Calculated properties

optB88-vdW run on Mg3Y3IrZn2 (P-62m), (10-10) surface, 18.5 Å film (remark: doubtful: it includes the strain energy of another functional's geometry) finished: γ_surf = 1.15 J m⁻²
AM05 run on CaMg₅AlIn (C2/c) (remark: doubtful: it includes the strain energy of another functional's geometry) finished: formation energy = -0.10 eV atom⁻¹
PBEsol run on LiCd₂AlSe₄ (I-4), Ga_Al, 1 in every 5 substituted finished: energy of substitution = 0.70 eV
r2SCAN+D3(BJ) run on Ba₂H₃Br (P-3m1), O_H (12-fold site), doped with 16.7% oxygen finished: cell spin magnetic moment = 0.959 Bohr magnetons, highest spin magnetic moment among all atomic sites = 0.534 Bohr magnetons
HSE06 run on Ni₂Zr₂Ge₃ (Cmcm), (010) surface, 8.5-Å-thick slab (remark: doubtful: it includes the strain energy of another functional's geometry) finished: γ_surf = 0.99 J m⁻²
PBEsol run on VTlF2 (R-3m), (11-20) surface, 8.2 Å film finished: spin polarization around the Fermi energy = 69.64 %, highest spin magnetic moment among all atomic sites = 2.324 Bohr magnetons
HSE06 run on Na₄TcO₅ (I4), Mg_Na, 1 in every 12 substituted (remark: doubtful: the cells may be in different spin or electronic states, so their differences needn't come from the stated change) finished: density of states within about 0.4 eV of the Fermi energy = 0.240 states/eV per atom
PBEsol run on Tl₃SeF (P2₁/m), (010) surface, 8.5-Å-thick slab finished: E_vac − E_VBM = 4.46 eV
r2SCAN+D3(BJ) run on Zr5Ru (P4/mmm) finished: density of states within about 0.2 eV of the Fermi energy = 0.952 states/eV per atom
HSE06 run on K₂CdSbH (P2₁/m), (100) surface, 7.1-Å-thick slab finished: vertical distance between the film's topmost and bottommost nuclei = 5.357 Å, shortest nearest-neighbor distance = 1.907 Å
HSE06 run on LaZn2As2 (P-3m1), (10-11) surface, 9.7 Å film (remark: doubtful: it includes the strain energy of another functional's geometry) finished: γ_surf = 0.49 J m⁻²
rev-vdW-DF2 run on BaSrPt (P3m1), (11-20) surface, 4.4-Å-thick slab finished: E_vac − E_VBM = 2.46 eV
r2SCAN run on ordered Ba₀.₅Sr₀.₅Au₂ (P6/mmm), (11-20) surface, 4.8-Å-thick slab finished: γ_surf = 0.79 J m⁻²
r2SCAN run on RuIr₃Si₂ (Pmc2₁), Au_Ir (next to 6 Ir, 2 Ru and 5 Si), 1 in every 12 substituted finished: unit cell dimension a = 3.971 Å, cell length b = 7.633 Å, unit-cell edge length c = 5.334 Å, average distance from the dopant site to its 13 nearest neighbors = 2.775 Å, relative variation of the volume per atom = 1.115 %
HSE06 run on LaVO₄ (I4₁/a), (001) surface, 11.9-Å-thick slab finished: electron affinity χ = 3.19 eV
rev-vdW-DF2 run on Sc₂S (P6₃mc), neutral Nᵢ, 24-atom simulation cell finished: density of states within about 0.4 eV of the Fermi energy = 0.816 states/eV per atom
MEAM (force field) run on V8Pt (I4/mmm) finished: mean atomic volume = 14.0 Å³ per atom
r2SCAN run on Mo₃Cr (P4/mmm), (110) surface, 8.7-Å-thick slab finished: density of states within about 0.2 eV of the Fermi energy = 0.879 states/eV per atom
r2SCAN+D3(BJ)-ATM run on ScCuZrSe4 (Imma), Hf substituting for Sc, 1 in 4 finished: calculated E_LUMO − E_HOMO = 0.000 eV
mTASK run on ordered Ga₀.₃₇₅Al₀.₆₂₅P₀.₅As₀.₅ (R3m), neutral Va_P (site 3 of 4), 48-atom simulation cell finished: calculated E_LUMO − E_HOMO = 0.000 eV
HSE06 run on Hf2PbC (P63/mmc), (11-20) surface, 5.0 Å film finished: calculated bandgap energy = 0.00 eV
r2SCAN run on Pt₂Pd (I4/mmm), (110) surface, 3.9-Å-thick slab (remark: doubtful) finished: density of states within about 0.2 eV of the Fermi energy = 1.761 states/eV per atom
HISS run on ScPd₅Te (P4/mmm) finished: density of states within about 0.4 eV of the Fermi energy = 0.246 states/eV per atom
r2SCAN run on IrPd₂AgO₆ (R3) finished: formation energy = -0.46 eV atom⁻¹
HSE06 run on Nb₂MoAlC₂ (P3m1), neutral Va_Al (next to 6 Al, 3 Mo and 3 Nb), 48-atom host supercell, chemical potentials taken from the elemental phases (remark: doubtful: it includes the strain energy of another functional's geometry) finished: E_form = 2.23 eV
v2-sregTM run on ZrGaSe (P4/nmm), (100) surface, 5.5-Å-thick slab finished: density of states within about 0.2 eV of the Fermi energy = 0.548 states/eV per atom
LDA run on UWB₄ (Cmmm), Zr_U, 1 in every 4 substituted (remark: doubtful: it includes the strain energy of another functional's geometry) finished: energy of substitution = -0.81 eV
PBEsol run on ordered AlAs₀.₂₅Sb₀.₇₅ (I-42m), neutral Va_Sb (site 3 of 3), 32-atom host supercell, chemical potentials taken from the elemental phases finished: E_form = 3.43 eV
r2SCAN run on V₂Se₃ (P-1), (001) surface, 7.8-Å-thick slab (remark: not the ground state) finished: magnetization M = 0.80 μB/atom
r2SCAN run on TiRuO₄ (P2₁/c), (001) surface, 9.7-Å-thick slab finished: WF = 5.73 eV
r2SCAN+SOC run on VTa2NbC4 (R3m), neutral V vacancy, 32-atom cell, from the pure elements (remark: doubtful: it includes the strain energy of another functional's geometry) finished: E_form = 4.53 eV
r2SCAN run on Fe₁₁Si₅ (Pm-3m), vanadium replacing Si (site 1 of 3), doped with 10% vanadium (remark: doubtful: the cell isn't fully relaxed) finished: density of states within about 0.4 eV of the Fermi energy = 0.756 states/eV per atom, spin polarization around the Fermi energy = -24.57 %, cell spin magnetic moment = 38.28 Bohr magnetons, highest spin magnetic moment among all atomic sites = 2.712 Bohr magnetons